- tetragonal AlPS4 (aluminum thiophosphate) (I-4, no. 82), neutral vacancy on the S sublattice (V_S), 30-atom cell, from the pure elements: LDA (remark: doubtful: it includes the strain energy of another functional's geometry) formation energy 1.94 eV
- orthorhombic SnO2 (stannic oxide) (Pbca, no. 61), neutral vacancy on the Sn sublattice (V_Sn), 48-atom cell, Sn-rich: SevenNet-0+D3(BJ) (machine-learned potential) formation energy 11.01 eV
- PdCu7 (Pmmm), neutral Cu vacancy (site 1 of 4), 32-atom cell, Pd-rich: LDA formation energy 1.33 eV
- A15 Mo3Ga, neutral Mo-on-Ga antisite (Mo_Ga), 32-atom cell, Mo-rich: MACE-MPA-0 (machine-learned potential) formation energy 0.44 eV
- YSc3AlN5 (R3m), neutral N interstitial, 30-atom cell, from the pure elements: SevenNet-0+D3(BJ) (machine-learned potential) formation energy 1.66 eV
- tetragonal PtTl2 (I4/mcm, no. 140), neutral interstitial Tl (Tl_i), 24-atom cell, Tl-rich: PET-OMat-S (machine-learned potential) formation energy 1.90 eV
- Ru2Cl3Br3 (Amm2), neutral Br-on-Cl antisite (site 1 of 2), 32-atom cell, from the pure elements: rVV10 formation energy 0.20 eV
- orthorhombic W3MoSi8 (Immm, no. 71), neutral vacancy on the Si sublattice (V_Si) (site 3 of 3), 36-atom cell, from the pure elements: PET-OMAD-S (machine-learned potential) formation energy 2.16 eV
- tetragonal Ga4PAs3 (I-42m, no. 121), neutral vacancy on the P sublattice (V_P), 32-atom cell, from the pure elements: PBE formation energy 3.05 eV
- monoclinic TaNbO5 (C2/m, no. 12), neutral Nb-on-Ta antisite (Nb_Ta), 28-atom cell, from the pure elements: r2SCAN+rVV10 (remark: doubtful: it includes the strain energy of another functional's geometry) formation energy 0.63 eV
- hexagonal KMo2AgC2 (P-6m2, no. 187), neutral vacancy on the Mo sublattice (V_Mo), 24-atom cell, from the pure elements: revPBE (remark: doubtful: it includes the strain energy of another functional's geometry) formation energy 2.16 eV
- WMo3Te8 (Pmm2), neutral Mo vacancy (site 1 of 3), 24-atom cell, from the pure elements: PBE (remark: doubtful: it includes the strain energy of another functional's geometry) formation energy 2.74 eV
- trigonal GaAl2PAs2 (P3m1, no. 156), neutral As-on-Ga antisite (As_Ga), 24-atom cell, from the pure elements: PET-OMat-S (machine-learned potential) formation energy 1.89 eV
- CdCuSb (F-43m), neutral Cd-on-Cu antisite, 24-atom cell, from the pure elements: PBEsol formation energy 0.70 eV
- trigonal TaW3Se4Te4 (P3m1, no. 156), neutral Te-on-Se antisite (Te_Se) (site 1 of 4), 36-atom cell, from the pure elements: optB88-vdW (remark: doubtful: it includes the strain energy of another functional's geometry) formation energy 0.65 eV
- trigonal TaMo2CrN4 (P3m1, no. 156), neutral Ta-on-Cr antisite (Ta_Cr), 32-atom cell, from the pure elements: PET-OMat-S (machine-learned potential) formation energy -0.71 eV